Calculations on NiCoGe2 (No. 123) with DFT-PBEsol yield a Drude plasma frequency for light polarized along c of 5.733 eV, a direction-averaged ρλ of 8.398 10⁻¹⁶ Ω m², a resistivity–mean free path product in the basal plane of 9.133 10⁻¹⁶ Ω m² and a ρ0λ along c of 7.232 10⁻¹⁶ Ω m².

With DFT (r2SCAN), we obtain for Al4Pt (No. 139) (remark: doubtful) a Drude plasma frequency for light polarized along c of 5.697 eV and a ρ0λ along c of 16.59 10⁻¹⁶ Ω m².

Calculations on rock-salt ZrC (Fm-3m) (+1.5% biaxial strain in the (001) plane) with DFT-PBEsol (remark: doubtful) yield a Drude plasma frequency for light polarized along c of 3.163 eV.

With DFT-PBEsol, we obtain for rhombohedral Sb a Drude plasma frequency for light polarized along c of 1.984 eV, a direction-averaged ρλ of 71.62 10⁻¹⁶ Ω m² and a ρ0λ along c of 98.91 10⁻¹⁶ Ω m².

Calculations on Ti2In (I4/mmm) with DFT (r2SCAN) (remark: doubtful) yield a Drude plasma frequency for light polarized along c of 3.312 eV.

Calculations on HfTi2C3 (No. 139) with DFT-PBEsol (remark: doubtful) yield a Drude plasma frequency for light polarized along c of 3.054 eV.

With DFT-PBE, we obtain for rock-salt YSe (Fm-3m) (+2% biaxial strain in the (001) plane) a Drude plasma frequency for light polarized along c of 6.235 eV, a direction-averaged ρλ of 11.07 10⁻¹⁶ Ω m², a resistivity–mean free path product in the basal plane of 11.26 10⁻¹⁶ Ω m² and a ρ0λ along c of 10.72 10⁻¹⁶ Ω m².